At the r²SCAN ΔSCF on HSE06 geometries level, a Zn atom (bonded to 4 O at 1.96 to 2.13 Å; 4.1 Å from the defect's centre; 1.3 Å into the amorphous Al2O3 from the interface) at C on O's site with added H (charge +7; 2.8 Å into the amorphous InGaZn4O7 from the interface) in a stack of Al<sub>2</sub>O<sub>3</sub> on InGaZn<sub>4</sub>O<sub>7</sub> (both amorphous) (remark: atoms' shifts narrowly missed their lab check; one small model of the interface; includes a wider rearrangement of the stack; an unsure alignment; atoms move off their sites; includes this model's interface dipole) shows a Zn 2p core-electron binding energy shift (ΔCEBE), zeroed at the interior average of the amorphous InGaZn<sub>4</sub>O<sub>7</sub> film without the defect of 1.95 eV.

According to HSE06-D3(BJ)//r²SCAN+rVV10, the etch step (*O)3Si(OH) + HF(g) + HF(g) → (*O)3SiF + HF(g) + H2O(g) (HF replacing OH, with a second HF as the proton's relay) on α-cristobalite SiO<sub>2</sub>(101) with 4.9 Q3 silanols per nm² (in-plane supercell area: 1.63 nm2) (remark: r2SCAN+rVV10 missed its lab check on barriers) has an activation barrier relative to the adsorbed state of 1.08 eV.

According to HISS, substitutional W on an Ga site with added H near the amorphous SiO<sub>2</sub>/amorphous InGaZnO<sub>4</sub> interface (0.3 Å into the a-InGaZnO<sub>4</sub> from interface 1) (remark: one site in one model; one charge is only metastable; the glass itself may hold the carrier; the passivant doesn't stay bonded at the defect; includes a wider rearrangement of the stack; its depth differs with its charge; not checked against measurements) has a Fermi level above the amorphous InGaZnO<sub>4</sub> VBM at which charge states +2 and +1 have equal formation energy of 4.44 eV and a Fermi level above the amorphous InGaZnO<sub>4</sub> VBM at which charge states +2 and 0 have equal formation energy of 4.33 eV.

According to r²SCAN, an In atom (with a share of the trapped electrons; neighbours O at 2.12, 2.14, 2.22 and 2.25 Å; nearest metal In at 3.16 Å; 2.46 Å from the defect) at interstitial H (charge -1; as a hydroxyl; nearest metals In at 2.5 Å, In at 2.7 Å, In at 2.8 Å, In at 2.9 Å and In at 2.9 Å) in In<sub>2</sub>O<sub>3</sub> (amorphous) (remark: a learned potential made the glass; it may ionize in a larger cell; metals trap two of the electrons, and in HSE06 such forms are almost never as stable as charge +1; includes a lasting rearrangement of the glass) has a defect-induced increase in the s-electron population of the atom's sphere of 0.07.

According to GGA-PBEsol, a (110)-oriented BaTiO<sub>3</sub>/BaSnO<sub>3</sub> perovskite superlattice (3 and 1 cation planes in turn, stress-free, space group Pmm2, pseudocubic axes a ≤ b) (remark: not checked against measurements) has a unit cell parameter a of 3.992 Å, a b of 3.992 Å, a c-axis length of 4.091 Å, a formula-unit volume of 65.18 Å^3 and a mean interoctahedral B–X–B bond angle of 175.1 degrees.

According to ωB97M-V//r²SCAN+rVV10, the ligand transfer O* + GeF4 → O-GeF3* + F*, which hands F to a top Hf atom (originally bonded to 6 O) on clean (-111) facet of m-HfO<sub>2</sub> (in-plane supercell area: 1.31 nm2) (remark: not checked against measurements; the ligand ends on another atom) has a reaction energy relative to the separated reactants, at the most favorable site found of -3.23 eV.

According to RPBE on rescaled rev-vdW-DF2 geometries, B diffusion into the Sc-terminated ScSi(010) surface (axes c < a < b, 1.7 B atoms/nm², from its most stable site up to 2.15 Å deep to that 2.15 to 4.3 Å deep) (remark: not checked against measurements; run without spin, though it may be magnetic; metastable, as a structure with a displaced host atom lies over 1 eV lower; the saddle leads to a state with a displaced host atom; not the effective barrier, as the route passes a lower minimum that would trap the atom) has an energy of the saddle point relative to the starting site, without zero-point energy of 0.72 eV.

At the HSE06//r²SCAN+rVV10 level, the removal of one surface atom as GeCl4(g) on initially bare rutile GeO<sub>2</sub>(110) surface at HCl coverage of 5.6 nm⁻² (in-plane supercell area: 1.07 nm2) (remark: not checked against measurements; an upper bound; sensitive to the slab's thickness) shows a removal energy of the most easily removed site found, with surface species providing any ligands of 0.97 eV.